Simulation summary

1. hydroxylated α-cristobalite SiO2(101) (single silanols, 4.9 OH/nm²), band of the bend of OH bonded to Si (the highest in wavenumber of 3 such; 2 modes per cell) at the reacting site after the step Ge-O-H* + HfCl4 → Ge-O-HfCl3* + HCl (earlier: GeCl4 binds at O-H and loses Cl as HCl, then H2O replaces the grafted group's Cl with OH, releasing HCl (three times)), 1.6 nm² cell: rev-vdW-DF2 (remark: such values missed their lab check in r2SCAN+rVV10; the product may have lower forms) intensity-weighted mean harmonic frequency 1039 cm^-1